Simulation summary

Task: estimate the SG4 result for AuGaSTe [P3m1, no. 156] (same cell size and shape as InGaSTe).
Answer: near-Fermi-level density of states (DOS, window half-width ≈ 0.2 eV) 0.386 states/eV per atom

Q: What does MS1 give for UPt4Ag [F-43m] (remark: doubtful: the cells may be in different spin or electronic states, so their differences needn't come from the stated change)?
A: The near-Fermi-level density of states (DOS, window half-width ≈ 0.2 eV) is 0.985 states/eV per atom.

Q: What does LDA give for hexagonal close-packed titanium ([0001]–[11$\bar{2}$0] shear strain: +2.25%) (remark: doubtful: the average over energy may be far from the value at the Fermi level itself, and can even change the other way)?
A: The near-Fermi-level density of states (DOS, window half-width ≈ 0.2 eV) is 1.221 states/eV per atom.

Q: What does r²SCAN+rVV10 give for SnBeS2 [R-3m] (at 1.5 GPa)?
A: The near-Fermi-level density of states (DOS, window half-width ≈ 0.2 eV) is 0.148 states/eV per atom.

Q: What does PBEsol give for LaMnSiN [P4/nmm, no. 129] (-3.6% strain along [001], no Poisson relaxation)?
A: The near-Fermi-level density of states (DOS, window half-width ≈ 0.2 eV) is 0.400 states/eV per atom, the spin polarization near E$_F$ is 21.35 %, the maximum spin magnetic moment on a single atom is 1.366 Bohr magnetons, the magneto-crystalline anisotropy energy per atom (positive values indicate an easy axis) is 0.023 meV per atom, the MAE per unit volume (positive for easy-axis anisotropy) is 0.246 MJ/m³ and the m$_L$ (most magnetic element) is 0.026 Bohr magnetons.

Task: estimate the LDA result for Rh$_2$B$_3$ [P6$_3$/mmc, no. 194].
Answer: near-Fermi-level density of states (DOS, window half-width ≈ 0.2 eV) 0.426 states/eV per atom

Task: estimate the r²SCAN result for VMnCo6 [P-6m2].
Answer: near-Fermi-level density of states (DOS, window half-width ≈ 0.2 eV) 1.202 states/eV per atom, shear modulus (VRH average) 151.3 GPa, isotropic Young's modulus in the Voigt–Reuss–Hill (VRH) scheme 386.3 GPa, c$_{11}$ 509.6 GPa, c$_{12}$ 188.1 GPa and c$_{13}$ 157.9 GPa

Task: estimate the PBEsol result for Y$_2$Ag$_2$Ga$_3$ [C2/m, no. 12].
Answer: near-Fermi-level density of states (DOS, window half-width ≈ 0.2 eV) 0.428 states/eV per atom

Q: What does HISS give for TiV$_2$Cr [Fm$\bar{3}$m, no. 225]?
A: The near-Fermi-level density of states (DOS, window half-width ≈ 0.2 eV) is 1.245 states/eV per atom, the mean Fermi velocity ⟨v$_F$⟩ is 4.053 10⁵ m/s, the c$_{11}$ is 224.7 GPa, the c$_{12}$ is 196.3 GPa and the c$_{44}$ is -152.5 GPa.

Q: What does r²SCAN give for Ta$_2$IrAl$_5$ [C2/m, no. 12]?
A: The near-Fermi-level density of states (DOS, window half-width ≈ 0.2 eV) is 0.482 states/eV per atom.

Task: estimate the rSCAN result for V$_5$Ir [Cmmm, no. 65] (at p = 8 GPa).
Answer: near-Fermi-level density of states (DOS, window half-width ≈ 0.2 eV) 0.712 states/eV per atom

Task: estimate the PBEsol+SOC result for ZrPd2Sb [P63/mmc].
Answer: near-Fermi-level density of states (DOS, window half-width ≈ 0.2 eV) 0.629 states/eV per atom

Task: estimate the PBEsol+SOC result for Sc$_3$FeSn [Pm$\bar{3}$m, no. 221].
Answer: near-Fermi-level density of states (DOS, window half-width ≈ 0.2 eV) 0.728 states/eV per atom

Task: estimate the rSCAN result for C15 ScAl2 [Fd-3m] (remark: doubtful).
Answer: near-Fermi-level density of states (DOS, window half-width ≈ 0.2 eV) 0.579 states/eV per atom

Q: What does PBEsol give for In$_4$NPSb$_2$ [P3m1, no. 156] (same cell size and shape as In$_4$NPAs$_2$)?
A: The near-Fermi-level density of states (DOS, window half-width ≈ 0.2 eV) is 0.182 states/eV per atom.

Q: What does LDA give for Cr2Ni2AgAu3 [Fmmm]?
A: The near-Fermi-level density of states (DOS, window half-width ≈ 0.2 eV) is 0.759 states/eV per atom, the spin polarization near E$_F$ is 75.15 % and the maximum spin magnetic moment on a single atom is 3.386 Bohr magnetons.

Q: What does r²SCAN+D3(BJ) give for BaCa$_2$Cu$_2$Ga$_2$ [R$\bar{3}$m, no. 166]?
A: The near-Fermi-level density of states (DOS, window half-width ≈ 0.2 eV) is 0.697 states/eV per atom.

Task: estimate the PBEsol result for BeMn$_4$Se$_3$Te$_2$ [Imm2, no. 44] (remark: not the ground state).
Answer: near-Fermi-level density of states (DOS, window half-width ≈ 0.2 eV) 0.425 states/eV per atom, spin polarization near E$_F$ -50.80 % and maximum spin magnetic moment on a single atom 4.290 Bohr magnetons

Q: What does r²SCAN give for Mg$_3$Y$_3$AgCuZn [P$\bar{6}$, no. 174]?
A: The near-Fermi-level density of states (DOS, window half-width ≈ 0.2 eV) is 0.789 states/eV per atom.

Q: What does r²SCAN give for Fe$_2$Pd$_5$Ni$_2$Si [P4/mmm, no. 123]?
A: The near-Fermi-level density of states (DOS, window half-width ≈ 0.2 eV) is 0.887 states/eV per atom, the spin polarization near E$_F$ is -68.33 % and the maximum spin magnetic moment on a single atom is 3.181 Bohr magnetons.

Task: estimate the r²SCAN result for Ru$_5$Ir [Amm2, no. 38] (same cell size and shape as Fe$_5$Ir).
Answer: near-Fermi-level density of states (DOS, window half-width ≈ 0.2 eV) 0.503 states/eV per atom

Q: What does vdW-DF-cx give for chromium dioxide [R3m, no. 160] (same cell size and shape as MoO$_2$)?
A: The near-Fermi-level density of states (DOS, window half-width ≈ 0.2 eV) is 0.293 states/eV per atom, the mean Fermi velocity ⟨v$_F$⟩ is 2.250 10⁵ m/s, the c$_{33}$ is 5.02 GPa and the Poisson's ratio (Voigt–Reuss–Hill average) is 0.096.

Task: estimate the PBEsol+SOC result for AgLiMnAsTe$_4$ [I$\bar{4}$, no. 82].
Answer: near-Fermi-level density of states (DOS, window half-width ≈ 0.2 eV) 0.238 states/eV per atom, maximum spin magnetic moment on a single atom 3.955 Bohr magnetons and maximum absolute m$_{orb}$ over all atomic sites 0.059 Bohr magnetons

Task: estimate the rev-vdW-DF2+SOC result for chromium metal [P6$_3$/mmc, no. 194].
Answer: near-Fermi-level density of states (DOS, window half-width ≈ 0.2 eV) 1.567 states/eV per atom

Q: What does BEEF-vdW give for Cu$_7$Ag [Fm$\bar{3}$m, no. 225]?
A: The near-Fermi-level density of states (DOS, window half-width ≈ 0.2 eV) is 0.321 states/eV per atom, the shear modulus (VRH average) is 45.89 GPa, the isotropic Young's modulus in the Voigt–Reuss–Hill (VRH) scheme is 121.1 GPa, the c$_{11}$ is 144.2 GPa, the c$_{12}$ is 95.39 GPa and the c$_{44}$ is 69.93 GPa.

Task: estimate the LAK result for CsCl-type rhodium aluminide.
Answer: near-Fermi-level density of states (DOS, window half-width ≈ 0.2 eV) 0.256 states/eV per atom and mean Fermi velocity ⟨v$_F$⟩ 5.820 10⁵ m/s

Q: What does LDA give for sulphur [P4$_2$/mnm, no. 136] (at p = 4 GPa) (remark: doubtful)?
A: The near-Fermi-level density of states (DOS, window half-width ≈ 0.2 eV) is 0.477 states/eV per atom and the mean Fermi velocity ⟨v$_F$⟩ is 6.397 10⁵ m/s.

Q: What does HSE06 give for CoPd5C2 [C2]?
A: The near-Fermi-level density of states (DOS, window half-width ≈ 0.2 eV) is 0.334 states/eV per atom.

Q: What does SCAN give for Mg4RhPd2Ag [R-3m]?
A: The near-Fermi-level density of states (DOS, window half-width ≈ 0.2 eV) is 0.404 states/eV per atom.

Task: estimate the LDA result for NiFe$_2$Se$_4$ [C2/m, no. 12].
Answer: near-Fermi-level density of states (DOS, window half-width ≈ 0.2 eV) 1.030 states/eV per atom, spin polarization near E$_F$ -41.05 % and maximum spin magnetic moment on a single atom 1.913 Bohr magnetons

Q: What does r²SCAN-L give for AuAl [P2$_1$3, no. 198]?
A: The near-Fermi-level density of states (DOS, window half-width ≈ 0.2 eV) is 0.200 states/eV per atom.

Task: estimate the r²SCAN-L result for ZrZn$_2$Ga [P6$_3$/mmc, no. 194] (same cell size and shape as ZrCu$_2$Ga).
Answer: near-Fermi-level density of states (DOS, window half-width ≈ 0.2 eV) 0.507 states/eV per atom